Computed values

We ran r2SCAN on AtF2NaO2 (space group Cmcm) and found that its mean Bader basin volume (Na) is 8.2 Å³, its mean Bader basin volume (At) is 16.7 Å³, its mean Bader basin volume (O) is 17.6 Å³ and its mean Bader basin volume (F) is 16.7 Å³. When Co2Ga5Hf (space group I4/mmm) is calculated with r2SCAN, the log moment slope with log volume is 5.00 and the hydrostatic bulk modulus is 131 GPa. When Ru3Ta4V (space group P4/mmm) is calculated with r2SCAN (remark: metallic, and in good metals electrons carry most of the heat), the bulk over shear modulus is 2.63, the longitudinal sound speed is 5.22 km/s, the transverse sound speed is 2.62 km/s, the mean sound speed is 2.94 km/s, the Debye temperature is 350 K and the minimum lattice thermal conductivity is 0.93 W/(m K). We ran r2SCAN on CrRuZn (space group I4mm) and found that its nearest neighbours (Cr–Ru) is 2.55 Å and its nearest neighbours (Ru–Zn) is 2.61 Å. We ran r2SCAN on Sr4Zn3Ga (space group Pmm2) and found that its log moment slope with log volume is -1.59 and its hydrostatic bulk modulus is 28.1 GPa. We ran r2SCAN on Al4GaZn2 (space group R-3m) and found that its elastic constant (C11) is 133 GPa, its elastic constant (C12) is 63.5 GPa, its elastic constant (C13) is 64.5 GPa, its elastic constant (C33) is 122 GPa, its elastic constant (C44) is 21.3 GPa and its elastic constant (C14) is 2.5 GPa. We ran r2SCAN on GaLa2Rh2 (space group Immm) and found that its interband ε2 (3 eV) is 18 and its interband ε2 (5 eV) is 6.7. We ran HSE06 on K3O4Pd2 (space group Cmcm) and found that its sizes of the largest moments within atomic spheres (Pd) is 0.32 μB and its sizes of the largest moments within atomic spheres (O) is 0.12 μB. When LaOPTi (space group P4/nmm) is calculated with r2SCAN, the quadrupole coupling size (O) is 0.497 MHz and the highest NQR line (O) is 0.149 MHz. When N4SrTiY2 (space group Cmcm) is calculated with r2SCAN, the field gradient Vzz (Sr) is -3.77 ×10²¹ V/m², the field gradient's asymmetry (Sr) is 0.65, the quadrupole coupling size (Sr) is 27.8 MHz, the highest NQR line (Sr) is 4.47 MHz, the field gradient Vzz (Y) is 3.47 ×10²¹ V/m² and the field gradient's asymmetry (Y) is 0.23. We ran r2SCAN on H4MgRb2 (space group Pnma) and found that its elastic constant (C44) is 2.7 GPa, its elastic constant (C55) is 9.5 GPa and its elastic constant (C66) is 9.0 GPa. When MgWRh2 (space group P4/mmm) is calculated with r2SCAN, the plasma frequency is 6.35 eV, the rms Fermi velocity is 6.45 ×10⁵ m/s, the resistivity times mean free path is 8.15 ×10⁻¹⁶ Ω m², the lowest plasma frequency is 6.22 eV, the highest plasma frequency is 6.60 eV and the resistivity times mean free path along best axis is 7.93 ×10⁻¹⁶ Ω m². We ran r2SCAN+rVV10 on S3SeTe4Y8 (space group R-3m) and found that its electrons per atom (filled shells, Y 4d) is 2.2, its electrons per atom (filled shells, Te 5s) is 1.6, its band centre from the Fermi level (filled shells, Te 5s) is -12.62 eV, its electrons per atom (filled shells, Te 5p) is 4.6, its band centre from the Fermi level (filled shells, Te 5p) is -4.20 eV and its electrons per atom (filled shells, Se 4p) is 4.5. We ran r2SCAN shifted to the HSE06 gap on Na2PdH6 (space group Fm-3m) and found that its refractive index at long wavelengths is 1.91, its electronic permittivity is 3.64, its refractive index at 589 nm is 1.97, its Abbe number is 19, its onset of direct absorption at 1 per μm is 4.70 eV and its calculated onset above band gap is 0.85 eV. We ran r2SCAN+U+rVV10 on molybdenum tetrafluoride (MoF4) (space group P42/mnm) and found that its net magnetic moment is 0.00 μB/atom. We ran r2SCAN with spin–orbit coupling on BaCs2I4 (space group C2/m) and found that its valence spin splitting is 0.00 meV, its valence spin splitting coefficient α is 0.00 eV Å, its conduction spin splitting is 0.00 meV and its conduction spin splitting coefficient α is 0.00 eV Å. We ran r2SCAN+rVV10 on Ag3RbSe4Ti (space group P-43m) and found that its electrons per atom (filled shells, Se 4p) is 4.8 and its band centre from the valence band top (filled shells, Se 4p) is -2.68 eV. When Mg2Rh5AgB2 (space group P4/mbm) is calculated with r2SCAN, the plasma frequency is 4.54 eV, the rms Fermi velocity is 5.19 ×10⁵ m/s, the resistivity times mean free path is 13.4 ×10⁻¹⁶ Ω m², the lowest plasma frequency is 2.46 eV, the highest plasma frequency is 7.06 eV and the resistivity times mean free path along best axis is 5.89 ×10⁻¹⁶ Ω m². When Sr2AlSbO6 (space group Fm-3m) is calculated with r2SCAN, the shear modulus is 118 GPa, the Young's modulus is 290 GPa, the Poisson ratio is 0.23, the density is 5.94 g/cm³, the hydrostatic bulk modulus is 177 GPa and the universal anisotropy index is 0.18. When GeLa8Se7 (space group Fm-3m) is calculated with r2SCAN+rVV10, the nearest neighbours (La–Ge) is 3.01 Å and the nearest neighbours (La–Se) is 3.05 Å. When F2Fe2O8PbV2 (space group C2/m) is calculated with r2SCAN+U, the mean spins with what they induce (Fe) is 5 μB. When BrCaCl2Na (space group P21/m) is calculated with r2SCAN with spin–orbit coupling, the valence spin splitting is 0.00 meV, the valence spin splitting coefficient α is 0.00 eV Å, the conduction spin splitting is 0.00 meV and the conduction spin splitting coefficient α is 0.00 eV Å. We ran r2SCAN on Al3Mg3PtSi2 (space group P-62m) and found that its interband ε2 (3 eV) is 29 and its interband ε2 (5 eV) is 7.7. When Ag2Au9Ga (space group P4/mmm) is calculated with r2SCAN, the states at the Fermi level per eV per atom of its element (Ag 4d) is 0.034, the states at the Fermi level per eV per atom of its element (Au 5d) is 0.099, the states at the Fermi level per eV per atom of its element (Ga 4s) is 0.16 and the states at the Fermi level per eV per atom of its element (Ga 4p) is 0.45. When potassium lead tribromide (KPbBr3) (space group Cmcm) is calculated with r2SCAN+rVV10, the calculated band gap is 3.20 eV. When Ag6Sc2Y (space group C2/m) is calculated with r2SCAN, the unscreened plasma energy of free electrons is 3.09 eV, the lowest plasmon is 10.59 eV, the plasmonic quality −ε1/ε2 at 633 nm is 0.05, the sunlight absorbed by an opaque piece is 45 %, the daylight through a 10 nm film is 29 % and the width of hyperbolic range is 0.00 eV. When C17H14FIO2S (space group P-1) is calculated with r2SCAN+rVV10, the distance to the next valence band is 0.03 eV. When IrNb2Pd2 (space group Immm) is calculated with r2SCAN, the permittivity at 633 nm (ε1) is 2.9 and the permittivity at 633 nm (ε2) is 28. We ran r2SCAN+rVV10 on Na6Sn2Se7 (space group C2/c) and found that its nearest neighbours (Sn–Se) is 2.50 Å and its nearest neighbours (Na–Se) is 2.86 Å. We ran r2SCAN on AuScZn4 (space group P6/mmm) and found that its volume is 15.8 Å³/atom. When Ag2SiTe3 (space group Cc) is calculated with r2SCAN+rVV10 shifted to the HSE06 gap, the calculated onset above band gap is 0.12 eV, the onset of direct absorption at 10 per μm is 1.62 eV, the direct absorption at 589 nm is 17 per μm and the efficiency of an ideal solar cell 0.5 μm thick by direct absorption is 30.1 %. When Cs3NaO8Tc2 (space group C2/m) is calculated with r2SCAN, the mean Bader basin volume (Cs) is 34.1 Å³, the mean Bader basin volume (Na) is 9.3 Å³, the mean Bader basin volume (Tc) is 12.1 Å³ and the mean Bader basin volume (O) is 18.4 Å³.